DFT results

| crystal | functional | minimum adsorbate–surface C–Mo distance [Å] | minimum adsorbate–surface N–Mo distance [Å] | carbon–hydrogen bond length in the adsorbate [Å] | longest carbon-nitrogen bond length in the adsorbate [Å] |
|---|---|---|---|---|---|
| CH3NCH adsorbed on Mo(321) | rev-vdW-DF2 | 2.17 | 2.17 | 1.10 | 1.48 |